SevenNet-l3i5 (machine-learned potential) predicts that Nb_{Ti} (next to 2 Ag, 4 Cu and 8 Ti) in Ti2AgCu in P4mm, No. 99 (site fraction 1/16) has a substitution energy of 0.36 eV. PBEsol gives Se substituting for N in Ta2N in P-3m1 (1 in 9) a substitution energy of 5.69 eV. LAK gives P_{S} in Na4CaCS in P-6m2, No. 187 (site fraction 1/4) (remark: doubtful: it includes the strain energy of another functional's geometry) a substitution energy of 2.81 eV. PET-OMAD-S (machine-learned potential) predicts that Ta_{W} (site 2 of 2) in NbW2ReS8 in Pmm2, No. 25 (site fraction 1/4) (remark: doubtful: it includes the strain energy of another functional's geometry) has a substitution energy of -0.36 eV. LDA gives Sb_{Bi} in Li3Bi in P63/mmc, No. 194 (site fraction 1/6) a substitution energy of -0.38 eV. r2SCAN predicts that Pt_{Fe} in KFe2As2 in I4/mmm, No. 139 (site fraction 1/10) (remark: doubtful: it includes the strain energy of another functional's geometry) has a substitution energy of -2.57 eV. PBE+D3(BJ) gives substitutional vanadium on the Sn site (site 1 of 2) in Sn3GeSe8 in P-3m1, No. 164 (site fraction 1/9) a substitution energy of -0.47 eV. PBEsol gives In_{Mg} (8-fold site) in Li4Mg3Cd in R-3m, No. 166 (site fraction 1/12) (remark: doubtful: it includes the strain energy of another functional's geometry) a substitution energy of -0.77 eV.